[r2SCAN] (10-17) BePt6Ir2Si3 surface (R3m, #160): E_surf = 2.07 J/m^2
[r2SCAN] SnTi2CaO6 (P2_1/m, #11): mean atomic volume = 11.6 Å³ per atom
[r2SCAN] Ba4Tc6O19 (I23), (110) surface: E_surf = 0.73 J/m^2
[r2SCAN] LaWB4 (Pbam), (010) surface: E_surf = 2.07 J/m^2
[HSE06] NaSiC2 (F-43m): computed Eg = 1.80 eV
[r2SCAN+rVV10, for the best-conducting or the mean polarisation] Bi2SnNa3 (P4/mmm, #123): lowest plasmon energy for the most conductive or the average polarisation = 3.62 eV
[r2SCAN] Rh3Mg2Dy (P4/mmm, #123): incompressibility = 123 GPa
[HSE06] bismuth silicon oxide (I-4, #82): computed minimum direct energy gap = 3.54 eV, calculated density = 8.78 g/cm^3 [experiment: Bi12SiO20 (sillenite, I23): density = 9.2 g/cm³]
[r2SCAN] Mg2TiB6 (P6/mmm): enthalpy of formation = -0.49 eV atom⁻¹
[r2SCAN] Sc2MoC2N (P63/mmc), (10-12) surface: workfunction = 3.65 eV
[r2SCAN] Be2NiCo (Fm-3m, #225): enthalpy of formation = -0.35 eV atom⁻¹
[r2SCAN+rVV10] K2Cd3Te4 (Pnma): calculated density = 4.93 g/cm^3, E_compound − E_competing phases = -4 meV/atom, E_coh per atom = 2.57 eV atom⁻¹ [experiment: K2Cd3Te4 (orthorhombic): density = 4.93 g/cm³ (193 K, calculated from X-ray cell)]
[HSE06] Ag2BeSiTe4 (I-42m): enthalpy of formation = -0.20 eV atom⁻¹
[HSE06] ordered Cd0.5Zn0.5Te0.5S0.5 (Cc, #9): computed minimum direct energy gap = 1.90 eV, calculated density = 5.21 g/cm^3, E_compound − E_competing phases = 78 meV/atom
[strained cells' stresses (r2SCAN)] Ga2Se5 (I4/m, #87), temperature: 900, bands: hse06, carriers: holes, doping: 19: input longitudinal modulus for the AMSET calculation = 56 GPa
[Boltzmann equation in r2SCAN+U] copper divanadate (Pnma, #62), temperature: 300: r2SCAN+U average phonon linewidth-to-frequency ratio at 300 K = 4.9 %, proportion of κ_lat carried by intermode tunnelling at 300 K calculated with r2SCAN+U = 34 %